MACE-MPA-0 (machine-learned potential) gives V8Ni (100) (space group I4/mmm) (8.7 Å slab) a surface energy γ of 2.89 J/m².
DD-RSH-CAM gives neutral V_P (site 4 of 5) in In5GaP5Sb (space group Pmm2) (24 atoms/cell) (remark: doubtful) a net spin magnetisation per cell of 0.250 μ_B and a maximum local spin moment of 0.029 μ_B.
OFR2 gives Au_Sb (next to 6 Se) in Sb2Se2Te (space group R3m) (site fraction 1/14) a computed largest energy gap near the Fermi level of 0.491 eV and a computed E_LUMO − E_HOMO of 0.000 eV.
DFT-r2SCAN predicts that Ga2AlB2As5 (space group Cm) has an atomic volume of 18.9 Å³ per atom.
HSEsol gives Zr3RhCo2Ga3 (space group P-62m) a density of electronic states g(E) within roughly 0.2 eV on either side of the Fermi level of 0.438 states/eV per atom.
DFT (LDA) predicts that Pt_Ni in HfNiSi2 (space group P4/nmm) (site fraction 1/8) has a density of electronic states g(E) within roughly 0.4 eV on either side of the Fermi level of 0.585 states/eV per atom.
DFT-PBEsol gives Cu2HgSnSe2S2 (space group Fmm2) an atomic volume of 22.6 Å³ per atom.
PET-OMAD-S (machine-learned potential) predicts that neutral Rh_Al in NbRh2Al (space group P4/mmm) (32-atom supercell, referenced to the pure elements) has a formation energy E_f of 2.98 eV.
DFT-PBEsol gives L21 MnCo2Al (110) (9.9 Å slab) a mean nearest-neighbour distance of 2.400 Å, a slab thickness between the outermost nuclei of 8.138 Å and a shortest nearest-neighbor distance of 2.341 Å.
MS-B86bl gives the (001) surface of TiPdP (space group Pnma) (7.3 Å film) an E_vac − EF of 3.60 eV.
SOGGA11 predicts that neutral V_Ga (site 2 of 3) in Ba2PdAu3Ga4 (space group P-4m2) (30 atoms/cell) has a density of electronic states g(E) within roughly 0.4 eV on either side of the Fermi level of 0.563 states/eV per atom.
PBEsol+DMFT predicts that MnPt2Ni4 (space group P-1) has a max. long-lived d moment (PM state) of 3.653 μ_B and a max. d-shell μ_inst of 3.799 μ_B.